Q: What does HSE06 give for La₄Ir₂O₉ (No. 150)?
A: The calculated lowest direct bandgap is 3.22 eV, the calculated band gap including spin-orbit coupling is 3.15 eV, the density is 8.44 g/cm³ and the energy relative to competing phases is 120 meV/atom.

Q: What does HSE06 give for chopinite Mg3(PO4)2 (P21/c)?
A: The calculated lowest direct bandgap is 7.28 eV, the density is 3.04 g/cm³ and the energy relative to competing phases is 14 meV/atom.
In experiments on it, the density is 2.74 g/cm³ (farringtonite, measured specific gravity).

Q: What does HSE06 give for NaCaVO4 (Cmcm)?
A: The calculated lowest direct bandgap is 5.34 eV.

Q: What does HSE06 give for Ag₂Au₄Ga₃Al₃O₁₂ (No. 12) (ISPIN = 1)?
A: The calculated lowest direct bandgap is 1.90 eV and the density is 8.89 g/cm³.

Q: What does HSE06 give for V2Mo2O11 (R-3m)?
A: The calculated lowest direct bandgap is 1.76 eV and the calculated band gap including spin-orbit coupling is 1.74 eV.

Task: estimate the HSE06 result for BaSr2Cu2Sc2O5Se2 (I4/mmm).
Answer: calculated lowest direct bandgap 2.84 eV and calculated band gap including spin-orbit coupling 2.76 eV

Task: estimate the HSE06 result for CsNdSe₂ (No. 194) (remark: 4f levels left out).
Answer: calculated lowest direct bandgap 3.16 eV and calculated band gap including spin-orbit coupling 2.48 eV

Task: estimate the HSE06 result for Pr2MgPdO6 (P21/c) (remark: 4f levels left out).
Answer: calculated lowest direct bandgap 3.42 eV and calculated band gap including spin-orbit coupling 3.38 eV